First-principles data

ZrSn3S7Se (Pm), sheet, 2 layers / HSE06+D3 / ionization energy: 6.76 eV
Mg2PdAu6 (C2/m), (010) surface, 3.9 Å film / vdW-DF3-opt1 / density of states within about 0.2 eV of the Fermi level: 0.390 states/eV per atom
trigonal GeBi₂Sb₂Te₇ (P3̄m1, trigonal) / rev-vdW-DF2 / lattice constant a: 4.350 Å / lattice constant c: 23.67 Å
orthorhombic Hf₂ZrAlN (hafnium zirconium aluminum nitride) (Cmc2₁, orthorhombic) / PBEsol / density of states within about 0.4 eV of the Fermi level: 0.539 states/eV per atom / shear modulus (Hill average): 100.1 GPa / Young's modulus (Hill average): 247.2 GPa / highest zone-centre vibration of the computed cell: 544.6 cm⁻¹ / energy of mixing from Hf3AlN and Zr3AlN in the Cmcm structure: -0.888 meV/atom / Poisson's ratio (Hill average): 0.235
Mo2RuTe4 (P-1), (010) surface, 13.9 Å film / LDA / computed band gap: 0.36 eV
trigonal W₂Ta₂S₃Se₅ (P3m1, trigonal), neutral Se-on-S antisite defect (Se_S) (site 2 of 3), 36-atom cell / MVS / density of states within about 0.4 eV of the Fermi level: 0.317 states/eV per atom
rhombohedral CdBr₂ (cadmium bromide) (R3̄m, rhombohedral), nanosheet, 1 layer / optB86b-vdW / electron affinity: 4.14 eV
orthorhombic TaHf₃SiGe (Aem2, orthorhombic) / MS-PBEl / density of states within about 0.4 eV of the Fermi level: 0.404 states/eV per atom
monoclinic Nb₂Ti₂CN₃ (C2/m, monoclinic), (010) face, 7.6 Å film / r2SCAN+SOC / density of states within about 0.2 eV of the Fermi level: 0.408 states/eV per atom
tetragonal Zn₂AgCuHf₂Mg₂ (P4̄m2, tetragonal) / optB86b-vdW (remark: doubtful: it includes the strain energy of another functional's geometry) / energy of mixing from MgHfCuZn and MgHfAgZn in the F-43m structure: 0.162 meV/atom
rhombohedral Y₂LuAlO₆ (yttrium lutetium aluminum oxide) (R3̄, rhombohedral), Sc-on-Y substitution (Sc_Y), 1 in 8 / HSE06 / computed widest gap near the Fermi level: 5.895 eV / computed gap between filled and empty levels: 5.895 eV
hexagonal Mg₆Y₂Zr intermetallic (P6/mmm, hexagonal) / LDA / density of states within about 0.4 eV of the Fermi level: 0.801 states/eV per atom
Nb2CoNi3 (P63/mmc) / PBEsol / volume: 12.5 Å³ per atom
orthorhombic AlGa₃NAs₃ (Pmm2, orthorhombic), neutral Ga-on-Al antisite defect (Ga_Al), 32-atom cell, from the pure elements / mBEEF (remark: doubtful: it includes the strain energy of another functional's geometry) / formation energy: 1.04 eV
LiIO3 (P3), neutral H interstitial, 30-atom cell / r2SCAN / computed widest gap near the Fermi level: 2.491 eV / computed gap between filled and empty levels: 0.000 eV; vs measured: undoped LiIO3 (P63): band gap = 4.0 eV (298 K)
Sc5Rh6Ga (Immm), neutral Sc vacancy (site 3 of 3), 24-atom cell, from the pure elements / MACE-MPA-0 (machine-learned potential) / formation energy: 3.29 eV